Computed values

When the band of the antisymmetric deformation of CH3 bonded to N (the higher in wavenumber of 2 such; one mode per cell) at the reacting site before the step O-Hf(NEtMe)(OH)2* + H2O → O-Hf(OH)3* + HNEtMe (earlier: Hf(NEtMe)4 binds at O-H and loses NEtMe as HNEtMe, then H2O replaces the grafted group's NEtMe with OH, releasing HNEtMe (twice)) on OH-terminated α-cristobalite SiO₂(101) with 4.9 single Si-OH groups per nm² (1.6 nm² cell) is calculated with DFT-PBEsol (remark: such values missed their lab check in r2SCAN+rVV10), the ν̃_harm is 1438 cm-1.